Computed values

* isolated Bi adatom at the B-type step (triangular microfacet) on Ir(111): RPBE (remark: the same calculation in r2SCAN+rVV10 missed its lab check on barriers) upper-terrace diffusion barrier (hopping) 0.236 eV, diffusion barrier for hopping along the lower step edge 0.533 eV, activation energy for hopping down over the step edge, starting at the upper edge 0.541 eV, excess energy of the hop-down transition state over the terrace-hop transition state 0.129 eV
* Ag/Al(100), single adatom at a close-packed step: RPBE (remark: the same calculation in r2SCAN+rVV10 missed its lab check on barriers) upper-terrace diffusion barrier (hopping) 0.463 eV, diffusion barrier for hopping along the lower step edge 0.322 eV, activation energy for hopping down over the step edge, starting at the upper edge 0.491 eV, excess energy of the hop-down transition state over the terrace-hop transition state 0.026 eV, activation energy for step descent via the exchange mechanism, starting at the upper edge 0.706 eV, Ehrlich–Schwoebel barrier for exchange (step-descent saddle energy minus terrace saddle energy) 0.241 eV